First-principles data

We ran r²SCAN on ordered Sr₅Mg₀.₅Cd₀.₅ (#139) and found that its DOS within ~0.4 eV of EF is 1.108 states/eV per atom, its Hill-averaged shear modulus GH is 6.83 GPa, its Hill-averaged Young's modulus is 17.61 GPa, its second-order elastic constant C11 is 22.38 GPa, its second-order elastic constant C12 is 8.45 GPa and its second-order elastic constant C13 is 11.96 GPa.

When ordered Ta₀.₅Nb₀.₅Au₄ (#65) is calculated with SCAN, the DOS within ~0.4 eV of EF is 0.440 states/eV per atom.

When intermetallic BaIr₂Cu (#8) is calculated with r²SCAN, the DOS within ~0.4 eV of EF is 0.812 states/eV per atom.

When SnHgCu₂Te₂Se₂ (#42) is calculated with AM05, the DOS within ~0.4 eV of EF is 0.182 states/eV per atom and the ΔE_mix vs. I4̄2m Cu₂HgSnTe₄ and I4̄2m Cu₂HgSnSe₄ is 15.51 meV atom⁻¹.

When C₃Si₅Ge₈ (#160) is calculated with LDA, the DOS within ~0.4 eV of EF is 0.072 states/eV per atom.

We ran GGA-PBEsol on intermetallic Sc₄HfTiIn₆ (#139) (remark: doubtful: two programs disagree under PBEsol) and found that its DOS within ~0.4 eV of EF is 0.766 states/eV per atom and its largest single-site spin moment (m_max) is 0.367 μ_B.

We ran SCAN on intermetallic Mg₄Au₄AlGa₃ (#215) and found that its DOS within ~0.4 eV of EF is 0.368 states/eV per atom.

When cubic perovskite FeSrO₃ (#221) is calculated with BEEF-vdW, the DOS within ~0.4 eV of EF is 0.266 states/eV per atom, the spin polarisation in the vicinity of the Fermi level is -32.02 % and the largest single-site spin moment (m_max) is 2.905 μ_B. When it is measured, the ordered moment is 2.7 μB (cubic perovskite, for Fe, 77 K, stoichiometric, helical order).

We ran HSEsol on intermetallic Ta₂V (#129) and found that its DOS within ~0.4 eV of EF is 1.037 states/eV per atom.

We ran PBEsol+D3(BJ) on ordered AgBr₀.₅I₁.₅ (#6) and found that its DOS within ~0.4 eV of EF is 0.591 states/eV per atom.

When the iron aluminum gallium germanide Fe₄AlGa₃Ge₄ (#107) is calculated with r²SCAN, the DOS within ~0.4 eV of EF is 0.517 states/eV per atom, the largest normal-mode wavenumber at the simulation cell's Brillouin-zone center is 365.4 cm⁻¹ and the ΔE_mix vs. P4/nmm FeAlGe and P4/nmm FeGaGe is -0.324 meV atom⁻¹.

When Nb₃TeSe₈ (#12) is calculated with r2SCAN+D3(BJ), the DOS within ~0.4 eV of EF is 0.516 states/eV per atom and the largest normal-mode wavenumber at the simulation cell's Brillouin-zone center is 287.6 cm⁻¹.

We ran r²SCAN on the niobium tantalum germanide NbTaGe (#69) and found that its DOS within ~0.4 eV of EF is 0.511 states/eV per atom and its largest normal-mode wavenumber at the simulation cell's Brillouin-zone center is 273.8 cm⁻¹.

When intermetallic Mg₈Cu₂AlZn (#89) is calculated with r2SCAN+D3(BJ), the DOS within ~0.4 eV of EF is 0.335 states/eV per atom.

When the hafnium zirconium vanadium germanide HfZr₃V₄Ge₄ (#107) is calculated with r²SCAN, the DOS within ~0.4 eV of EF is 0.454 states/eV per atom, the largest normal-mode wavenumber at the simulation cell's Brillouin-zone center is 316.5 cm⁻¹ and the ΔE_mix vs. P4/nmm HfVGe and P4/nmm ZrVGe is 0.634 meV atom⁻¹.

We ran GGA-PBEsol on intermetallic MgTiPd₂ (#71) and found that its DOS within ~0.4 eV of EF is 0.850 states/eV per atom and its largest normal-mode wavenumber at the simulation cell's Brillouin-zone center is 303.2 cm⁻¹.

We ran r²SCAN on Zr3As4 (I-43d) and found that its DOS within ~0.4 eV of EF is 0.208 states/eV per atom and its largest normal-mode wavenumber at the simulation cell's Brillouin-zone center is 221.0 cm⁻¹.

When ZnNiCoFeN (#47) is calculated with r2SCAN+rVV10, the DOS within ~0.4 eV of EF is 0.528 states/eV per atom, the spin polarisation in the vicinity of the Fermi level is -66.13 % and the largest single-site spin moment (m_max) is 2.472 μ_B.

We ran LDA on intermetallic NiPd₃In₈ (#221) (remark: doubtful) and found that its DOS within ~0.4 eV of EF is 0.347 states/eV per atom.

We ran HSE on ordered Pd₂Si₀.₂₅Ge₀.₇₅ (#107) and found that its DOS within ~0.4 eV of EF is 0.149 states/eV per atom and its ΔE_mix vs. P4/nmm Pd₂Si and P4/nmm Pd₂Ge is 2.440 meV atom⁻¹.

When PbGe₁₂Si₃ (#156) is calculated with GGA-PBEsol, the DOS within ~0.4 eV of EF is 0.134 states/eV per atom.

We ran r²SCAN on the magnesium palladium antimonide Mg₂Pd₃Sb (#12) and found that its DOS within ~0.4 eV of EF is 0.328 states/eV per atom.

We ran rVV10 on ordered V₂Te₀.₇₅Se₀.₂₅ (#107) and found that its DOS within ~0.4 eV of EF is 0.877 states/eV per atom, its Hill-averaged shear modulus GH is 22.77 GPa, its Hill-averaged Young's modulus is 61.02 GPa, its largest normal-mode wavenumber at the simulation cell's Brillouin-zone center is 304.7 cm⁻¹, its ΔE_mix vs. P4/nmm V₂Se and P4/nmm V₂Te is 2.761 meV atom⁻¹ and its isotropic Poisson ratio (VRH) is 0.340.

We ran OFR2 on MnWB4 (Immm) and found that its DOS within ~0.4 eV of EF is 0.429 states/eV per atom, its spin polarisation in the vicinity of the Fermi level is 16.58 % and its largest single-site spin moment (m_max) is 3.003 μ_B.

When Cr2FeCoAl8 (I4/mmm) is calculated with HISS (remark: not the ground state), the DOS within ~0.4 eV of EF is 0.208 states/eV per atom, the spin polarisation in the vicinity of the Fermi level is -68.56 % and the largest single-site spin moment (m_max) is 2.529 μ_B.

We ran r2SCAN+rVV10 on intermetallic Sc₃Ni₆ZnIn₂ (#71) (remark: doubtful: the average over energy may be far from the value at the Fermi level itself, and can even change the other way) and found that its DOS within ~0.4 eV of EF is 0.644 states/eV per atom.

We ran LDA on V₃Si₂Ge₄ (#5) and found that its DOS within ~0.4 eV of EF is 0.506 states/eV per atom.

We ran GFN1-xTB (tight binding) on the tin silicide SnSi₁₁ (#156) (in the GeSi₁₁ lattice) and found that its DOS within ~0.4 eV of EF is 0.165 states/eV per atom.

We ran GGA-PBEsol on Ti₅WC₄Si₂ (#156) and found that its DOS within ~0.4 eV of EF is 0.309 states/eV per atom, its Hill-averaged shear modulus GH is 150.6 GPa, its Hill-averaged Young's modulus is 365.4 GPa, its second-order elastic constant C11 is 385.4 GPa, its second-order elastic constant C12 is 104.6 GPa and its second-order elastic constant C13 is 137.5 GPa.

We ran AM05 on the indium tin lead antimonide In₃Sn₂PbSb₃ (#146) and found that its DOS within ~0.4 eV of EF is 0.393 states/eV per atom, its largest normal-mode wavenumber at the simulation cell's Brillouin-zone center is 132.2 cm⁻¹ and its ΔE_mix vs. P3m1 InSnSb and P3m1 InPbSb is 2.760 meV atom⁻¹.

When the tantalum niobium carbide TaNb₂C₂ (#12) is calculated with HSE12s, the DOS within ~0.4 eV of EF is 0.308 states/eV per atom.

We ran LDA on the calcium yttrium scandium selenide Ca₄YScSe₆ (#12) and found that its DOS within ~0.4 eV of EF is 0.388 states/eV per atom and its ΔE_mix vs. Immm Ca₂ScSe₃ and Immm Ca₂YSe₃ is 0.633 meV atom⁻¹.